First-principles data

[PBEsol ΔSCF on r2SCAN+rVV10 geometries] bare W(110) surface, surface W atom (bonded to 10 W, and to N of the adsorbate; 0.1 Å above the adsorbate-free surface's top heavy atom; one of 2 alike) beside the adsorbed product of the step SiMe3(NMe2) → SiMe3* + NMe2*, 0.88 nm⁻² coverage (remark: its lab check passed, but had no case like this; the product may have lower forms): core-level W 4f7/2 binding energy (from the Fermi level, calibrated to one measured line) = 31.22 eV, core-level W 4f7/2 binding-energy shift (relative to the substrate's own line) = -0.17 eV